compound, theory, result
Au(111)–fluorite-structured SrF2(111) interface, r2SCAN+rVV10, metal–substrate distance 2.66 Å
"β-Ga2O3/β-AlGa0.5In0.5O3 interface, coherently strained to (−201)-oriented β-Ga2O3", a dielectric-dependent hybrid + spin-orbit coupling, conduction band offset E_c(β-AlGa0.5In0.5O3) − E_c(β-Ga2O3) 0.294 eV; theoretical E_g(β-Ga2O3) 5.050 eV; theoretical E_g(β-AlGa0.5In0.5O3) 5.128 eV